{"compound": "bcc Fe", "space_group": "Im-3m", "system": "Co substituting for Fe, 1 in 32", "method": "LDA", "substitution energy E_sub [eV]": 0.1}
{"compound": "cubic Ca6SnPbO2", "space_group": "Fm-3m", "method": "MACE-MPA-0 (machine-learned potential)", "ΔHf [eV/atom]": -1.6}
{"compound": "KMgBi", "system": "slab model of the (100) surface, roughly 7 angstroms thick, using the ordered phase's crystallographic axes, outermost potassium atoms replaced by thallium", "method": "PBEsol", "VBM depth below vacuum [eV]": 4.5}
{"compound": "monoclinic ordered Sn0.25Ge0.25Si0.5O2", "space_group": "C2/m", "system": "neutral Ge-on-Si antisite, pure-element reservoirs, 36-atom supercell", "method": "WC", "remark": "doubtful: it includes the strain energy of another functional's geometry", "formation enthalpy [eV]": 3.4}